DFT results

When ZrNi2Si2 (I4/mmm) is calculated with r²SCAN, the root-mean-square band velocity at E_F is 5.42 10⁵ m/s. When Li₆SnSi₂O₉ (No. 36) is calculated with r²SCAN, the formation energy from the elements is -2.45 eV per atom. We ran r²SCAN+rVV10 on La₃CdCl₃ (No. 221) and found that its formation energy from the elements is -1.69 eV per atom. We ran r²SCAN, of the electrons alone on Rb₂AgRhI₆ (No. 164) and found that its birefringence Δn is 0.063 and its refraction index is 2.179. We ran derived from VASP (r²SCAN) and from harmonic phonons (PBEsol) on TiTcB4 (Immm) and found that its PBEsol harmonic phonon heat capacity per unit volume at 298 K is 3.09 MJ/(m³·K). We ran r²SCAN+rVV10 on ScZrPCl₂ (No. 156) and found that its solar absorptance of a flat surface is 53 %, its negative of the ratio of the real to the imaginary part of the permittivity at 633 nm is 0.00 and its reflectance at 633 nm is 35 %. We ran GGA-PBEsol on Ni₃In₂Se₂ (No. 166) and found that its resistivity ρ at 300 K is 37.8 uOhm cm. We ran r²SCAN on Sr₃WO₄F₄ (No. 215) and found that its volume per atom is 15.8 Å^3/atom.